Calculated properties

Compound	Symmetry	System	Theory	Result
Fe-Co-Pt-Ni compound Fe3CoPtNi7	Pmmm, no. 47	-0.5% isotropic strain within the (001) plane	DFT-PBEsol	density of states within about 0.4 eV of the Fermi energy 0.849 states/eV per atom; spin polarisation of the electronic states near the Fermi level -55.27 %; highest spin moment of any atom 2.887 μB; strain-induced change in total energy 0.508 meV atom⁻¹; average in-plane stress (tensile positive) -1.482 GPa
barium titanium molybdenum oxide (Ba2TiMoO6)	Fm-3m, no. 225	-	r2SCAN+SOC	density of states within about 0.2 eV of the Fermi energy 0.350 states/eV per atom
Co-Zn-Al-Ga compound Co6Zn3Al2Ga	Cmmm, no. 65	-	DFT-r2SCAN	density of states within about 0.4 eV of the Fermi energy 0.617 states/eV per atom
BaPtTeO6	P312, no. 149	-	DFT-PBEsol	lowest optical phonon frequency at Γ (imaginary shown as negative) 89.51 cm⁻¹
Sr10N4SeS3	P1, no. 1	-1% isotropic strain within the (010) plane	DFT-HSE06	V/N 25 A^3/atom
GaSCl	P21/m, no. 11	-	rev-vdW-DF2	V/N 24 A^3/atom
Cu-In-Sn compound Cu2InSn	Pmmn, no. 59	P21/m starting geometry	DFT-PBEsol	V/N 18 A^3/atom
β-lithium orthotantalate	-	+2% [001] uniaxial strain, lateral dimensions fixed	DFT-PBEsol	conduction-band effective mass 1.56 m0
CuMoO4 (copper molybdate)	Cmcm, no. 63	uniaxially strained by +0.8% along [100]	HSE03	net magnetization 0.2 μB per atom
Pd-Sn compound Pd2Sn3	P63/mmc, no. 194	-1.5% isotropic strain within the (10-10) plane	DFT-r2SCAN	density of states within about 0.2 eV of the Fermi energy 0.302 states/eV per atom; strain-induced change in total energy 4.211 meV atom⁻¹; average in-plane stress (tensile positive) -1.983 GPa
rubidium titanium tungsten nitride (Rb2TiWN4)	I-4, no. 82	(001) plane strained biaxially by +2%, remaining dimensions unchanged	LAK	directional harmonic mean hole mass ⟨1/mh*⟩⁻¹ 0.710 m0
Y-Ta-Mn compound YTa4Mn5	P4/mmm, no. 123	constrained to the YHf4Mn5 lattice	DFT-r2SCAN	net magnetization 0.7 μB per atom